Calculated properties

compound & space group & theory & result \\
\hline
(CH3)3GeN(CH3)2 (T = 330 °C) & - & B3LYP-D3(BJ) & E$_{saddle}$ (oxide) 0.00 eV; reaction energy ΔE on oxide -0.65 eV \\
PaCF & P6$_3$mc & HSE06 & calculated minimum direct band gap 1.45 eV \\
AuBe5-type ZrNi5 & F-43m & r2SCAN & site magnetic moment (max.) 0.70 μB; μ$_{0M}$ 0.25 T; abs(P(E$_F$)) 61 %; energy of the lowest non-ferromagnetic order relative to the ferromagnetic state 63 meV per magnetic atom \\
Rb$_2$BeSiO$_4$ & F$\bar{4}$3m & r2SCAN & volume per atom 13 Å3/atom \\